Calculated properties

- Sr4CoSbO8 (Cmmm, orthorhombic): r2SCAN+rVV10 quadrupole coupling of ¹²¹Sb 0.38 mm/s